* (10-10)-oriented trigonal Nb2Ru surface in P-3m1, no. 164, 15.6 Å thin film: MS1 workfunction 3.82 eV